First-principles data

We ran r2SCAN on PtRu5 (P-3m1) (remark: doubtful: it includes the strain energy of another functional's geometry) and found that its E_form is 0.08 eV/atom.

We ran PBEsol on In2Te5 (I4/m) and found that its E_form is -0.20 eV/atom. Experiment gives In2Te5 (phase not stated) a formation enthalpy of -175.3 kJ/mol (298.15 K).

When HfSi2O6 (C222) is calculated with PBE (remark: doubtful: it includes the strain energy of another functional's geometry), the E_form is -2.85 eV/atom.

When B6N5Sb (P-6m2) is calculated with rev-vdW-DF2, the E_form is 0.66 eV/atom.

When AgCo3 (Pmmm) is calculated with PBE (remark: doubtful: it includes the strain energy of another functional's geometry), the E_form is 0.30 eV/atom.

We ran MACE-MPA-0 (machine-learned potential) on BeCd3O4 (Cm) and found that its E_form is -1.41 eV/atom.

We ran MACE-MPA-0+D3(BJ) (machine-learned potential) on In7BP6As2 (Pm) and found that its E_form is -0.08 eV/atom.

When a sheet of GeScSbTe4 is calculated with LDA (remark: doubtful: it includes the strain energy of another functional's geometry), the E_form is -0.44 eV/atom.

When NaSb2 (C2/m) is calculated with TPSS (remark: doubtful: it includes the strain energy of another functional's geometry), the E_form is -0.20 eV/atom.

When AuGaCl4 (C2/m) is calculated with LDA (remark: doubtful: it includes the strain energy of another functional's geometry), the E_form is -0.98 eV/atom.

We ran PBEsol on In2Ga3As2Sb3 (Cm) and found that its E_form is -0.13 eV/atom.

We ran rSCAN on cubic perovskite PbHfO3 (starting from the Pm-3m structure) and found that its E_form is -2.84 eV/atom.

When ZrTiPtSe6 (R3) is calculated with PBE (remark: doubtful: it includes the strain energy of another functional's geometry), the E_form is -0.91 eV/atom.

We ran PET-MAD-S 1.6 (machine-learned potential) on ScBN2 (P-62m) (remark: doubtful: it includes the strain energy of another functional's geometry) and found that its E_form is -1.00 eV/atom.

We ran LDA on Pb3C2Ge (P3m1) (remark: doubtful: it includes the strain energy of another functional's geometry) and found that its E_form is 1.23 eV/atom.

When Al3As2Sb (P3m1) is calculated with PET-OMat-S (machine-learned potential), the E_form is -0.34 eV/atom.